First-principles data

gaseous Rh(iPr-amd) (name: (N,N'-diisopropylacetamidinato)rhodium) was studied in ωB97X-D3(BJ) (remark: a ground state's spin is unsure), where its Rh-N distance (center to ligand) equals 2.034 Å and its N-Rh-N angle equals 64 degrees.

the protonolysis channel of the gas-phase RhCl(CO)₂ + (CH₃)₂NNH₂ reaction leading to Rh(CH₃N(CH₃)NH)(CO)₂ + HCl was studied in ωB97X-D3(BJ), where its Rh-N distance (new bond in the first product) equals 2.02 Å, its Rh-N Mayer bond order (new bond in the first product) equals 1.08, its Hirshfeld charge on the Rh in the first product equals 0.14 e, its H-Cl distance (new bond in the second product) equals 1.28 Å and its H-Cl Mayer bond order (new bond in the second product) equals 0.99.